F₅N₂Sb (No. 71), arsenic incorporated on the nitrogen sublattice (As_N), 1/8 substitution | r2SCAN+D3(BJ) | substitution energy: 2.9 eV
antiperovskite AlCY₃, mercury incorporated on the aluminum sublattice (Hg_Al), 1/8 substitution | r2SCAN+D3(BJ) (remark: doubtful) | net spin moment of the cell: 0.481 μB | largest spin moment on one atom: 0.105 μB
HfPdZr₂ (No. 123), neutral palladium-on-zirconium antisite defect (Pd_Zr), periodic cell with 32 atoms | HISS | density of states within about 0.4 eV of the Fermi level: 0.737 states/eV per atom
SrCuCo2F8 (Cmmm), (010) surface, 3.6 Å film | r2SCAN+rVV10 (remark: doubtful: the run may have ended in a false, metastable or unconverged electronic or spin state) | calculated band gap: 0.0 eV
Pt₆TiV (No. 123), copper incorporated on the platinum sublattice (Cu_Pt) (next to 8 Pt and 4 V), 1/24 substitution | r2SCAN+rVV10 (remark: doubtful: it includes the strain energy of another functional's geometry) | substitution energy: 0.6 eV
ordered MgIn₀.₈Al₀.₂ (No. 123), (101) surface, thickness t = 9.4 Å | DFT (r2SCAN) (remark: doubtful) | density of states within about 0.2 eV of the Fermi level: 0.445 states/eV per atom
Hg2SiGeO6 (R-3) | DFT (r2SCAN) | electron effective mass: 0.18 electron masses
Ba₂NbO₄ (No. 139), (001) surface, thickness t = 6.6 Å | DFT (r2SCAN) | work function: 2.3 eV
Co3Al3Si (R-3m), neutral Si vacancy, 28-atom cell | PBEsol+DMFT | largest lasting moment of a d shell in the paramagnet: 0.223 μB | largest instantaneous moment of a d shell: 1.317 μB
CdI2 (P-3m1), Zn substituting for Cd (site 3 of 3), 1 in 12 | r2SCAN+D3(BJ) | lattice constant a: 4.240 Å | lattice constant c: 27.59 Å | mean distance from the doped site to its 6 nearest neighbours: 2.876 Å | change in volume per atom: -0.957 %
HgIn₂Te₂ (No. 2), neutral tellurium-on-indium antisite defect (Te_In) (next to 6 Te), 30-atom cell, chemical potentials of the pure elements | hybrid DFT (HSE06) (remark: doubtful: it includes the strain energy of another functional's geometry) | formation energy: 1.4 eV
NiCuSn2 (P-3m1) | DFT (r2SCAN) | volume: 18 Å³ per atom